Computed values

| Crystal | Space group | System | Functional | Remark | Result | lab value |
|---|---|---|---|---|---|---|
| Hf4C2AsS | P-6m2 | +1% uniaxial strain along [0001] | SCAN+rVV10 | - | calculated energy gap 0.00 eV | - |
| Cu<sub>3</sub>SbSe<sub>4</sub> | I-42m, no. 121 | -1% uniaxial strain along [001] | r²SCAN | - | lattice parameter a 5.687 Å; lattice parameter c 11.18 Å; ρ 5.771 g/cm^3; mean nearest-neighbor separation 2.425 Å; d<sub>min</sub>(Se–first shell) 2.397 Å; maximum first-shell Se–neighbour separation r<sub>max</sub> 2.609 Å | unstrained Cu3SbSe4 (I-42m): density 6 g/cm³ (298 K, pycnometric); unstrained Cu3SbSe4 (tetragonal, I-42m): a = 5.654, c = 11.256 Å |
| WPtGe | Pnma, no. 62 | on the lattice of TiPtGe | r²SCAN | - | mean nearest-neighbor separation 2.419 Å; avg. NN distance at the W site (15 neighbors) 3.010 Å | - |
| PtAg | R-3m, no. 166 | +0.5% biaxial strain in the (0001) plane | GGA-PBEsol | - | electronic DOS in a window of about ±0.2 eV centered on the Fermi energy 0.737 states/eV per atom; mean carrier speed at the Fermi energy 4.904 10⁵ m/s; total energy per atom referenced to zero strain 0.833 meV atom⁻¹; ⟨σ<sub>∥</sub>⟩ (tension positive) 1.694 GPa | - |
| CdHg<sub>5</sub>SSe<sub>5</sub> | P3m1, no. 156 | - | SOGGA11 | doubtful: the gap is so narrow that the bands may be inverted | electron effective mass m* 0.04 m_0 | - |
| Ag | Pm-3n, no. 223 | - | GGA-PBEsol | - | electronic DOS in a window of about ±0.2 eV centered on the Fermi energy 0.282 states/eV per atom | - |
| rocksaline MgMoN<sub>2</sub> | - | - | GGA-PBEsol | without LO-TO splitting | highest phonon wavenumber at q = 0 (without LO–TO splitting) 781 cm^-1 | - |
| B<sub>7</sub>N<sub>3</sub>P<sub>3</sub>As | Imm2, no. 44 | - | r²SCAN | - | hole eff. mass (directional harmonic avg.) 0.321 m_0 | - |